Formula  Space group  Case  Functional  Remark  Result
Al$_{2}$SiO$_{5}$ (amorphous)  -  reaction Al-O + HF → Al-F + H-O of one molecule with one Al-O bond, site-averaged over 2 representative bonds  rev-vdW-DF2 on r2SCAN+rVV10 geometries  barely checked against measurements; a learned potential made the glass; probably about 0.2 eV too low, to judge by coupled cluster on molecules; the search is unsure in glasses with a metal; many such bonds gave no path; the molecule may have easier ways to react; a higher saddle may lie on the way; at some sites a higher saddle may lie on the way  transition-state energy relative to the gas-phase molecule and pristine glass 1.06 eV
gas-phase reaction La(hmds)3 → La(hmds)2 + hmds  -  hmds: bis(trimethylsilyl)amido  PBE0-D3(BJ)  -  interatomic distance from lanthanum to the nitrogen atom of the leaving ligand in the reactant 2.337 Å; total WMBO to the leaving ligand 0.77; reciprocal of the compliance constant of the bond that breaks 138 N/m; Bader charge of the leaving ligand in the reactant -0.70 e; electronic dissociation energy to unrelaxed fragments 518 kJ mol⁻¹
4H-silicon carbide  -  V$_{\mathrm{C}}$-F$_{\mathrm{C}}$ pair, 4H polytype, charge +2, spin 1/2, on the quasi-cubic site of C and the quasi-cubic site of C, about C1 symmetry, nucleus: C with 4 Si at 1.86 to 1.90 Å, 4.85 Å from the atom with the most spin  r2SCAN on HSE06 geometries  -  Voronoi spin population of the atom 0.051 electrons
quartz (silica)  P3$_{2}$21  Al$_{\mathrm{Si}}$-Al$_{\mathrm{Si}}$ pair, charge -1, spin 1/2, about C1 symmetry, nucleus: Si with 4 O at 1.58 to 1.62 Å, 3.47 Å from the atom with the most spin  PBEsol on HSE06 geometries  the isotropic part lacks core polarization  isotropic hyperfine constant a(²⁹Si) 1.64 MHz; axial component b of the ²⁹Si hyperfine tensor (A∥ = a + 2b) -0.30 MHz
aqueous cleavage of the B-O bond of B(OH)2-OPO(OH)2 (a cluster model of borophosphosilicate glass) by acid hydrolysis with H3O⁺  -  microsolvated by 3 extra waters, 1 mol/L etchant, associative route  ωB97M-V/SMD//B3LYP-D4  this method missed its lab check; probably too high, as the hydronium must stay beside the bond  free energy of the pre-reaction complex with respect to the isolated reactants at 25 °C 13.3 kJ mol⁻¹; first transition-state free energy referenced to the reactants at infinite separation (boron–oxygen bond formation, 25 °C) 41.5 kJ mol⁻¹; free-energy difference at 25 °C (first intermediate, an adduct, minus separated reactants) 30.8 kJ mol⁻¹; relative Gibbs energy of the adduct INT2 (25 °C, separated reactants as zero) 39.3 kJ mol⁻¹; Gibbs energy ΔG of the B–O bond-breaking transition state TS3 at 25 °C referenced to infinitely separated reactants 44.6 kJ mol⁻¹; G$_{rel}$ of the product complex (25 °C, reference: infinitely separated reactants) 4.4 kJ mol⁻¹
a-InGaZnO$_{4}$  -  O atom (bonded to 2 In, 1 Ga and 1 Zn; 2.37 Å from the defect) at an O vacancy holding one H (charge -1; as H on metal; the missing O was bonded to 1 In, 2 Ga and 1 Zn; nearest metals Ga at 2.0 Å, Zn at 2.0 Å, Ga at 2.2 Å, In at 2.4 Å and Zn at 3.3 Å)  HSE06 on r2SCAN geometries  such values missed their lab check; a learned potential made the glass; it may ionize in a larger cell; metals trap two of the electrons, and in HSE06 such forms are almost never as stable as charge +1  C_Q (e²qQ/h) of ¹⁷O -5.02 MHz
InAs:Ga (F-43m, [Ga] = 1.1×10²¹ cm⁻³, 6.25% of the In sublattice)  -  periodically repeated neutral impurity, at the pure host's r2SCAN+rVV10 lattice constants, SOC not included  LAK on r2SCAN geometries  not checked against measurements  free carriers per dopant in the host bands 0.00
reaction CH$_{3}$C(O)OOH + GeH$_{3}$(GeH$_{3}$) → CH$_{3}$COOH + GeH$_{3}$(OGeH$_{3}$) in aqueous solution  -  1 M in pure H2O, no dissociation, no explicit solvent waters  LC-ωPBE-D3(BJ)/SMD//B3LYP-D4  checked against only a few measurements  G(products) − G(reactants) at 25 °C -349.0 kJ mol⁻¹
monoclinic HfO2(010) between TiN(001) electrodes with 7.5 more O per nm²  -  O atom (bonded to 2 Ti at 1.73 to 2.19 Å and 1 Hf at 2.10 Å; 3.0 Å from the defect's centre; 2.1 Å into the monoclinic HfO2(010) from the electrode's outer plane) at Al on Hf's site (3.4 Å into the monoclinic HfO2(010) from the electrode's outer plane) in a stack  DFT (r2SCAN)  one small model of the interface  q$_{Bader}$(O) in the ground state -1.11 e; electron gain on the core-hole atom in bands within about 1 eV of the Fermi level 0.00
gaseous RuCl4  -  -  PBE0-D3(BJ)  a ground state's spin is unsure  molecular dipole moment 0.00 D; ε$_{HOMO}$ -7.86 eV; theoretical energy difference between the LUMO and the HOMO 3.41 eV; zero-point correction 13.1 kJ mol⁻¹; standard-state entropy at 298 K 363 J/(mol K); harmonic ν̃ of the most intense IR band 441 cm⁻¹
[Co(H$_{2}$O)$_{6}$]²⁺ + CHO$_{2}$⁻ = [Co(CHO$_{2}$)(H$_{2}$O)$_{5}$]⁺ + H$_{2}$O (aqueous)  -  ligand, in any protonation state: formate  r2SCAN-D4/SMD//B3LYP-D4 with 12 explicit outer waters  the same calculation in ωB97M-V/SMD missed its lab check; the method's mean absolute error on like measurements is 1.9 log units  lg K for complex formation at 25 °C 3.5
O_Se in free-standing monolayer 1T-PtSe$_{2}$  -  -  dielectric-dependent range-separated hybrid r2SCAN  such values missed their lab check  transition level ε(0/-1) measured from the VBM 2.36 eV; transition level ε(0/-1) measured down from the CBM 0.11 eV; charge-state transition energy E(0/-1) on the absolute vacuum scale -4.08 eV
clean NiSi(010) (Pnma setting, b the shortest axis)  -  surface Si atom (bonded to 5 Ni; level with the surface's top heavy atom; one of 4 alike)  r2SCAN+rVV10  the thin slab distorts; the surface is metastable, as it has a lower form  minimum Si–Ni bond length 2.30 Å; max. Si-Ni bond distance 2.62 Å
reactant complex of the gas-phase abstraction Pt(CH3)2(cod) + Cl → Pt(cyclo[CH2CH2CHCHCH2CHCHCH])(CH3)2 + HCl  -  doublet; cod: 1,5-cyclooctadiene  PW6B95-D3(BJ)//ωB97X-D3(BJ)  not checked against measurements  ΔH(298 K) relative to separated reactants -140.2 kJ mol⁻¹
reaction intermediate of CuCl + AlH$_{3}$ → CuH + AlH$_{2}$Cl (ligand exchange, gas phase)  -  singlet state, off-pathway, with both old and new bonds present  PW6B95-D3(BJ)//ωB97X-D3(BJ)  not checked against measurements  ΔH(298 K) relative to separated reactants -183.1 kJ mol⁻¹
one copper atom adsorbed on the bare (0001) face of β-phase Si$_{3}$N$_{4}$  -  non-reacted adsorption configuration  rev-vdW-DF2  the same calculation in r2SCAN+rVV10 missed its lab check; the surface is metastable, as it has a lower form  single-atom adsorption strength relative to the gas-phase atom (higher = more strongly bound) 3.12 eV
diamond-cubic germanium  Fd$\bar{3}$m  P$_{\mathrm{Ge}}$ defect, 1E20 defects/cc, defect charge +1, free-carrier scattering off  PBEsol (partly with r2SCAN force constants) + T-matrix and Boltzmann transport  the same calculation in r2SCAN missed its lab check on dopants that give free carriers; the host's gap nearly or wholly closes in this functional  average inverse phonon lifetime due to defects at 0.5 THz 0.0055 ns⁻¹; average inverse phonon lifetime due to defects at 1 THz 0.096 ns⁻¹; average inverse phonon lifetime due to defects at 1.5 THz 0.86 ns⁻¹; average inverse phonon lifetime due to defects at 2 THz 10 ns⁻¹; average inverse phonon lifetime due to defects at 3 THz 35 ns⁻¹; average inverse phonon lifetime due to defects at 4 THz 3.6 ns⁻¹
F$_{2}$ adsorbed on Ru(0001)-(2×2)-O with 0.25 ML O in hcp hollows  -  coverage 0.99 per nm², reacted: split into 2 × F (on Ru), 1 F-F bond opened  rev-vdW-DF2  not checked against measurements  reactive adsorption energy from the gas (negative if exothermic) -6.03 eV
freestanding ($\bar{1}$11)-oriented monoclinic HfO$_{2}$ (P21/c) thin film with a thickness of 8 cation layers  -  4 × (O → 2 F) per face per cell, cell area 44 Å²  one-shot HSE06 on r2SCAN+rVV10 orbitals and geometries  this method missed its lab check; the k-mesh can miss a band edge  E$_{vac}$ − E$_{VBM}$(bulk) averaged over both surfaces 10.71 eV
sinoite (disilicon dinitride oxide)  -  Au$_{\mathrm{Si}}$ defect  DD-RSH-CAM  spin-orbit coupling matters here, and is left out; less sure for a partly filled d or f shell; an unsure finite-size correction; the host's gap may be too wide  transition level ε(-3/-5) measured from the VBM 7.09 eV; transition level ε(-3/-5) measured down from the CBM 1.02 eV
zinc-blende boron phosphide  F$\bar{4}$3m  Ni$_{\mathrm{i}}$ defect, charge state 0, 1×10²⁰ defects per cm³  PBEsol (partly with r2SCAN force constants) + T-matrix and Boltzmann transport  the same calculation in r2SCAN missed its lab check  average phonon-defect scattering rate at 1.5 THz due to force-constant changes only 0.091 ns⁻¹; average phonon-defect scattering rate at 2 THz due to force-constant changes only 0.31 ns⁻¹; average phonon-defect scattering rate at 3 THz due to force-constant changes only 1.9 ns⁻¹; average phonon-defect scattering rate at 4 THz due to force-constant changes only 7.9 ns⁻¹; average phonon-defect scattering rate at 6 THz due to force-constant changes only 87 ns⁻¹; average phonon-defect scattering rate at 8 THz due to force-constant changes only 51 ns⁻¹
hydroxylated α-Al$_{2}$O$_{3}$ substrate, (0001) face, bridging OH site density 15.3 nm⁻²  -  reaction O-H* + O-SiCl3* → (O)2SiCl2* + HCl (later ligand exchange; following O-H* + SiCl4 → O-SiCl3* + HCl; the grafted Si is bonded to one O of the surface), periodic surface cell, 1.37 nm²  HSE06-D3(BJ)//r2SCAN+rVV10  not checked against measurements  energy of reaction to the separated products 0.84 eV; reaction energy to separated products at the most favorable site found 0.54 eV; surface reaction energy excluding product desorption 0.30 eV; energy of desorption of the gaseous product 0.54 eV
gas-phase dissociative ionization e⁻ + GeMe2(OH)2 → GeMe(OH)2 + CH3⁺ + 2 e⁻  -  -  B2GP-PLYP-D3(BJ)//ωB97X-D3(BJ)  not checked against measurements  thermodynamic energy threshold E$_{thr}$ at 0 K 13.16 eV
(10-10) surface of wurtzite (P63mc) AlN  -  with water at a chemical potential of -1.5 eV from a free molecule's energy at 0 K, lowest termination found  r2SCAN+rVV10  this method missed its lab check  surface energy 0.56 J/m²